First-principles data

Compound; Space group; System; Theory; Remark; Work function [eV]
tetragonal Ti₄MnRh₃; P4/mmm; (110) surface plane, 10.5 Å thick layer; HSE06 hybrid DFT; -; 4.47
cubic PtGaGe; F-43m; (110) surface plane, 10.5 Å thick layer; HSE12s+SOC; -; 4.83
tetragonal LaCoBC; P4/nmm; (001) surface plane, 7.7 Å thick layer; vdW-DF-cx; -; 2.42
HfV2WN2; P4mm; (110) surface, 4.3 Å film; MS1; -; 3.70
monoclinic Zr₃Au₂Zn₄; C2/m; (001) surface plane, 21.0 Å thick layer; GGA-PBEsol; -; 4.24
cubic Mg₂Sc₆N; Fm-3m; (111) surface plane, 20.9 Å thick layer; DFT-LDA; -; 3.28
tetragonal Pt₄Cu₃; I4/mmm; (100) surface plane, 6.8 Å thick layer; GGA-PBEsol; -; 5.05
tetragonal NbSiSb; P4/nmm; (100) surface plane, 5.4 Å thick layer; GGA-PBEsol; -; 4.42
orthorhombic Sc₃Se₂S; Immm; (001) surface plane, 5.7 Å thick layer; HSE06 hybrid DFT; -; 2.97
hexagonal CuGe; P6₃/mmc; (10-10) surface plane, 13.1 Å thick layer; r2SCAN meta-GGA; -; 4.63
cubic LiZrRhSn; F-43m; (110) surface plane, 6.8 Å thick layer; r2SCAN+rVV10; -; 3.29
orthorhombic Ti₂Rh; Cmcm; (001) surface plane, 10.9 Å thick layer; TASK; -; 4.02
TaMoTe4; -; Sb substituting for Te (site 2 of 4) in a sheet, 1 in 24; r2SCAN meta-GGA; doubtful; 5.03
tetragonal BaIr₂GaSn; P4/nmm; (100) surface plane, 6.6 Å thick layer; WC; -; 3.61
Ni4ZnAl3; P4/mmm; (110) surface, 10.1 Å film; GGA-PBEsol; -; 4.84
trigonal Sr₂PtIn₆; P-3m1; (10-10) surface plane, 5.7 Å thick layer; HSE06 hybrid DFT; -; 2.81